[r²SCAN+D3(BJ)] Au-Cu compound Au8Cu [I4/mmm, no. 139], (001) surface plane, 3.9 Å thick (remark: doubtful: it includes the strain energy of another functional's geometry): specific surface energy = 1.5 J/m²
[HSE06] Pt2NiSi4 [R-3m], (11-20) surface, 9.4 Å film (remark: doubtful: it includes the strain energy of another functional's geometry): specific surface energy = 1.4 J/m²
[mBEEF] Hf-Pd-Ni compound HfPdNi [I4mm, no. 107], (110) surface plane, 11.6 Å thick (remark: doubtful: it includes the strain energy of another functional's geometry): specific surface energy = 1.5 J/m²
[r2SCAN] Hf-Nb-Ag compound HfNbAg [P4/nmm, no. 129], (100) surface plane, 5.1 Å thick: specific surface energy = 2.0 J/m²
[vdW-DF-C09] (001) pyrite palladium pernitride surface [Pa-3, no. 205], 12.1 Å thick (remark: doubtful: it includes the strain energy of another functional's geometry): specific surface energy = -0.1 J/m²
[PET-OMat-S (machine-learned potential)] Ir-Cu compound IrCu [P4/nmm, no. 129], (110) surface plane, 7.7 Å thick: specific surface energy = 2.4 J/m²
[PET-MAD-S 1.6 (machine-learned potential)] Zr-Zn-Ga-Al compound Zr2Zn2GaAl [P-6m2, no. 187], (11-20) surface plane, 4.3 Å thick: specific surface energy = 1.6 J/m²
[HSE12s] manganese platinum silicide MnPt7Si2 [I4/mmm, no. 139], (100) surface plane, 7.9 Å thick (remark: not the ground state; doubtful: it includes the strain energy of another functional's geometry): specific surface energy = 1.9 J/m²
[PBEsol] scandium bismuth sulfide Sc3BiS6 [P21/m, no. 11], (010) surface plane, 7.5 Å thick: specific surface energy = 0.7 J/m²
[HSE06] indium gallium phosphide InGa2P3 [C2/m, no. 12], (100) surface plane, 6.0 Å thick: specific surface energy = 0.8 J/m²
[EAM (force field)] Fe-Pt compound FePt4 [I4/m, no. 87], (100) surface plane, 6.1 Å thick: specific surface energy = 2.9 J/m²
[SevenNet-l3i5 (machine-learned potential)] Co2Ni3 [I4/mmm], (110) surface, 6.9 Å film: specific surface energy = 2.6 J/m²
[revTPSS] potassium bismuth telluride KBiTe2 [R-3m, no. 166], (10-10) surface plane, 7.8 Å thick (remark: doubtful: it includes the strain energy of another functional's geometry): specific surface energy = 0.3 J/m²
[PBEsol] Mg-In-Bi compound MgInBi [Pnma, no. 62], (010) surface plane, 10.0 Å thick: specific surface energy = 0.5 J/m²
[LDA] HfCoSi [Pnma], (010) surface, 5.7 Å film (remark: doubtful: it includes the strain energy of another functional's geometry): specific surface energy = 2.8 J/m²
[PBEsol] Mg4Au5Al [P4/mmm], (101) surface, 12.7 Å film: specific surface energy = 1.2 J/m²
[WC] titanium vanadium molybdenum nitride TiVMo2N4 [P-6m2, no. 187], (11-20) surface plane, 5.6 Å thick (remark: doubtful: it includes the strain energy of another functional's geometry): specific surface energy = 2.9 J/m²
[PBEsol] W2RuPt [I4/mmm], (100) surface, 3.9 Å film: specific surface energy = 3.3 J/m²
[r2SCAN] Pt-Pd-Ni compound PtPdNi2 [R-3m, no. 166], (11-20) surface plane, 5.3 Å thick: specific surface energy = 2.0 J/m²
[r²SCAN+D3(BJ)-ATM] scandium indium aluminum nitride Sc2InAl2N5 [Imm2, no. 44], (010) surface plane, 8.8 Å thick (remark: doubtful: it includes the strain energy of another functional's geometry): specific surface energy = 1.3 J/m²
[r2SCAN] (010) Al5As2Sb3 surface [Cm, no. 8], 6.3 Å thick: specific surface energy = 0.7 J/m²
[MACE-MPA-0 (machine-learned potential)] barium palladium germanide BaPd4Ge4 [I4/m, no. 87], (001) surface plane, 9.5 Å thick: specific surface energy = 0.6 J/m²
[HSEsol] Sc-Ru-Co-Ga compound ScRu2CoGa4 [R-3m, no. 166], (11-20) surface plane, 10.6 Å thick (remark: doubtful: it includes the strain energy of another functional's geometry): specific surface energy = 1.8 J/m²
[LDA] Zr-Ga compound Zr2Ga [P63/mmc, no. 194], (10-10) surface plane, 16.7 Å thick (remark: doubtful: it includes the strain energy of another functional's geometry): specific surface energy = 2.2 J/m²
[LDA] Ru-Rh-Al compound RuRhAl2 [Fm-3m, no. 225], (110) surface plane, 6.3 Å thick (remark: doubtful: it includes the strain energy of another functional's geometry): specific surface energy = 2.6 J/m²
[PET-OMat-S (machine-learned potential)] Y-Pd-Ga compound Y5Pd4Ga [P4/mmm, no. 123], (110) surface plane, 9.8 Å thick: specific surface energy = 0.9 J/m²
[HSE06] (11-20) sodium diselenide surface [P63/mmc, no. 194], 4.7 Å thick: specific surface energy = 0.3 J/m²
[PBEsol] (0001) D019 Co3Pt surface [P63/mmc, no. 194], 6.1 Å thick: specific surface energy = 2.3 J/m²
[MACE-MPA-0 (machine-learned potential)] Ag-Cu-Al compound Ag4CuAl3 [P2/m, no. 10], (110) surface plane, 4.9 Å thick (remark: doubtful: the cells may differ in a second way, such as a distortion that only some of them made, so their differences needn't come from the stated change): specific surface energy = 0.6 J/m²
[MACE-MPA-0 (machine-learned potential)] Pt2Ni8Ga [C2/m], (110) surface, 3.5 Å film: specific surface energy = 2.1 J/m²
[WC] (010) Ag2ClBr surface [Fmm2, no. 42], 5.9 Å thick (remark: doubtful: it includes the strain energy of another functional's geometry): specific surface energy = 0.2 J/m²
[PBEsol] platinum gallium germanide PtGaGe [F-43m, no. 216], (110) surface plane, 8.4 Å thick: specific surface energy = 1.1 J/m²